Simulation summary

Q: What does PBEsol give for As at the O position (6-fold site) in T′-CuLa$_{2}$O$_{4}$ (space group I4/mmm) (sublattice concentration 1/20)?
A: The substitution energy is 4.49 eV.

Q: What does PBEsol give for a film, in (110) orientation, of Ti$_{2}$ZnZr$_{3}$ (~9 Å thick, outermost Ti replaced by Hf)?
A: The mean distance to the nearest neighbour is 2.893 Å, the height between the outermost atoms is 6.517 Å and the distance from a replaced site to the nearest atom of the rest of the film is 2.915 Å.

Q: What does PBEsol give for BaLaO$_{8}$RuSr$_{2}$Zn (space group Amm2)?
A: The volume is 14.0 Å³/atom.

Task: estimate the SCAN+rVV10 result for the (111) surface of Rh3Sn (space group Pm-3m) (4.5 Å film).
Answer: work function 4.72 eV